With r2SCAN, we obtain for a (100)-oriented CaPbH4 surface (space group Pmn2_1) (thickness t = 7.2 Å) an electron affinity of 3.0 eV.

With LDA, we obtain for a two-dimensional (2D) nanosheet of Bi2OS2 an ionization energy of 5.2 eV.

With HSE06@PBE, we obtain for a (11-20) film of CdHgS2 (about 8 Å thick ({110} on the underlying cubic axes)) an ionization energy of 6.4 eV.

With LDA, we obtain for the (110) surface of B2 MgY (space group Pm-3m) (13.4 Å film) a density of states within about 0.2 eV of the Fermi level of 1.157 states/eV per atom.

Calculations on Ge substituting for Al in LaAlO3 (space group Imma) (1 in 8) with PBEsol yield a lattice constant a of 5.375 Å, a lattice constant b of 7.496 Å, a lattice constant c of 5.385 Å, a mean distance from the doped site to its 6 nearest neighbours of 1.884 Å and a change in volume per atom of 0.506 %.

With PBE, we obtain for NiPtSi2 (space group Pmc2_1) (remark: doubtful: it includes the strain energy of another functional's geometry) an energy of formation of -0.5 eV/atom.

With rev-vdW-DF2, we obtain for the (11-20) surface of ZrNbCN (space group R3m) (6.4 Å film) (remark: doubtful: it includes the strain energy of another functional's geometry) a surface energy of 3.1 J/m2.

Calculations on a (11-20)-oriented ordered Mg0.75Hg0.25S0.25Te0.75 surface (space group P3m1) (thickness t = 6.7 Å) with PET-MAD-S 1.6 (machine-learned potential) yield a surface energy of 0.3 J/m2.